{"compound": "MnCoNiAl", "space_group": "F-43m", "system": "transition: Curie", "method": "r²SCAN linear response, Monte Carlo", "T_C from linear-response J_ij [K]": 1309}
{"compound": "F6 Pb1 Sr1", "space_group": "No. 148", "method": "r2SCAN", "magnetic moment [Bohr magnetons per atom]": 0.00}
{"compound": "Be1 H1 O5 Sc1 Si1", "space_group": "No. 14", "method": "r²SCAN+rVV10", "cell volume per atom [Å^3/atom]": 9.7}
{"compound": "La2 O4 Sc1", "space_group": "No. 64", "method": "PBE", "formation enthalpy [eV per atom]": -3.19}
{"compound": "(C4H4N2)(C2Cl2)", "space_group": "No. 2", "method": "r²SCAN+D4", "formation enthalpy [eV per atom]": 0.20}
{"compound": "Tl2Hf(BO3)2", "space_group": "R-3m", "method": "r²SCAN+rVV10", "modulus of rigidity (G) [GPa]": 31, "elastic modulus (E) [GPa]": 80}
{"compound": "C15 TaV2 (311) surface", "method": "r2SCAN", "surface energy per unit area [J/m2]": 2.87}
{"compound": "Be2 F2 O1", "space_group": "No. 119", "method": "r2SCAN", "formation enthalpy [eV per atom]": -3.23}
{"compound": "As1 Pd1 Sc1", "space_group": "No. 189", "system": "compare: structure", "method": "LDA", "volume in the local-density approximation [Å^3/atom]": 16.20, "energy of formation ΔE_f (DFT-LDA) [eV per atom]": -1.199}
{"compound": "Ni5 O8", "space_group": "No. 12", "method": "r2SCAN", "magnetic moment [Bohr magnetons per atom]": 0.00}
{"compound": "Cd1 Cs2 Ge1", "space_group": "No. 187", "method": "r2SCAN", "formation enthalpy [eV per atom]": -0.04}
{"compound": "O6 Ti2 V1", "space_group": "No. 12", "method": "r²SCAN+U+rVV10", "maximum magnetic moment on an individual atom [μB]": 0.78, "magnetisation μ_0M [T]": 0.00, "ferromagnetic stabilization energy relative to the lowest competing magnetic order [meV per magnetic atom]": -1}